Calculated properties

## aluminum diboride (AlB2), thin film exposing the (11-20) face, ≈8 Å thick, Al → Cd substitution at the outermost Al sites
r2SCAN meta-GGA results
density of states within about 0.2 eV of the Fermi level: 0.208 states/eV per atom

## Y6GaTe5 [C2/m, No. 12], (010) slab, film 19.2 angstroms in thickness
r2SCAN+D3(BJ)-ATM results
density of states within about 0.2 eV of the Fermi level: 0.515 states/eV per atom

## ordered Sn0.5Ge0.5N [Ima2, No. 46]
GGA-PBEsol results
formation energy: -0.01 eV per atom

## Ti2CrCo [Fm-3m, No. 225]
GGA-PBEsol results
density of states within about 0.2 eV of the Fermi level: 0.982 states/eV per atom
mean Fermi velocity: 2.732 10⁵ m/s
spin polarisation near the Fermi level: -47.25 %
shear modulus (Hill average): 70.13 GPa
Young's modulus (Hill average): 186.7 GPa
elastic constant C11: 324.8 GPa

## BaZnP [C2/m, No. 12]
BEEF-vdW results
density of states within about 0.2 eV of the Fermi level: 0.265 states/eV per atom

## Ba2Sr2Ca3 [P-1]
r2SCAN+SOC results
remark: doubtful: it includes the strain energy of another functional's geometry
formation energy: 0.03 eV per atom

## CdIn2S2Se2 [C2, No. 5], aluminum on the indium site (Al_In) (site 1 of 2), 1-in-10 replacement
HSE06 hybrid DFT results
substitution energy: -1.08 eV

## FrScSe2 [P6_3/mmc, No. 194]
r2SCAN meta-GGA results
calculated smallest direct gap: 2.198 eV

## PdSnSe3 [P2_1/m, No. 11], nanosheet, 1 layer thick
r2SCAN+D3(BJ) results
remark: doubtful: the k-mesh, or the interpolation on it, may be too coarse
density of states within about 0.2 eV of the Fermi level: 0.357 states/eV per atom

## B1 lead(II) selenide, tantalum on the lead site (Ta_Pb), 1-in-16 replacement
HISS results
remark: doubtful: the k-mesh, or the interpolation on it, may be too coarse
net spin moment of the cell: 3 μB
largest spin moment on one atom: 1.719 μB

## Hg2Zn4SeTe5 [P3m1, No. 156], neutral tellurium vacancy defect (Vac_Te) (site 1 of 5), 36-atom supercell
revM06 results
calculated widest gap near the Fermi level: 2.564 eV
calculated gap between filled and empty levels: 2.564 eV

## α-PbO2-type magnesium fluoride, bismuth on the magnesium site (Bi_Mg), 1-in-8 replacement
r2SCAN meta-GGA results
substitution energy: 7.62 eV

## ordered Cd0.25Zn0.75Se0.125S0.125Te0.75 [Cm, No. 8]
Stillinger-Weber (force field) results
bulk modulus: 54 GPa

## Ta3Al2C [P4_132, No. 213]
PET-OMAD-S (machine-learned potential) results
volume: 14.5 Å³ per atom

## Hf2MnCo3 [P63/mmc]
r2SCAN meta-GGA results
remark: not the ground state
lattice constant a: 4.985 Å
lattice constant c: 7.833 Å

## Ca4PdAu2Ag [R-3m], (11-20) surface, 12.6 Å film
HSE06 hybrid DFT results
remark: doubtful: it includes the strain energy of another functional's geometry
surface energy: 0.61 J/m²